First-principles data

* intermetallic MgYAg2 (space group P4/mmm): SCAN density of states within about 0.4 eV of the Fermi energy 0.509 states/eV per atom
* barium platinum zinc silicide BaPtZn2Si (space group I4mm), on the lattice of BaPtZn2Ge: DFT (r2SCAN) average nearest-neighbor distance 2.701 Å, mean Si-site bond distance (CN = 5) 2.585 Å
* In4Al2AsSb5 (space group P3m1), +1% biaxial strain in the (0001) plane: DFT (r2SCAN) atomic volume 33 Å³ per atom
* francium palladium selenide FrPdSe2 (space group Cmcm): DFT-PBEsol wavenumber of the lowest-lying optical phonon at the Brillouin zone centre (negative if imaginary) 10.30 cm-1
* CaGeSe2 (space group Pm): DFT (r2SCAN) formation energy -1.2 eV atom⁻¹
* Cu3Au-type ZnPt3: r²SCAN+SOC (remark: doubtful) density of states within about 0.2 eV of the Fermi energy 0.882 states/eV per atom
* NaCdPTe4 (space group I-4): DFT-PBEsol (remark: without LO-TO splitting) highest optical phonon frequency at Γ 353 cm-1
* vacancy-ordered double perovskite Cs2ZrBr6 (space group Fm-3m): DFT-PBEsol atomic volume 35 Å³ per atom
* V3In (space group Pm-3n): hybrid DFT (HSE06) wavenumber of the lowest-lying optical phonon at the Brillouin zone centre (negative if imaginary) 61.49 cm-1
* tantalum silicide TaSi (space group Pnma): r²SCAN-L theoretical energy band gap 0.0 eV
* TaW2Ti (space group C2/m): DFT-PBEsol density of states within about 0.2 eV of the Fermi energy 1.115 states/eV per atom, ⟨vF⟩ 4.531 10⁵ m/s, GH 73.88 GPa, Young's modulus (Voigt–Reuss–Hill average) 200.7 GPa, direction-averaged Drude plasma frequency 7.117 eV, mean ρ0 × λ over crystal directions 5.586 10⁻¹⁶ Ω m²
* Sr2CdBi2 (space group Cmc21), on the lattice of Sr2MgBi2: r²SCAN0 theoretical smallest valence-to-conduction band gap at the same k-point 1.236 eV